DFT results

Q: What does GGA-PBE give for LuYCo4 in F-43m (-1% uniaxial strain along [110])?
A: The net magnetic moment is 0.62 μB per atom.

Task: estimate the HSE06@PBE result for ordered Ga0.375Al0.625As in P3m1 (P3m1 ordering, 12% unlike pairs).
Answer: computed band gap 1.63 eV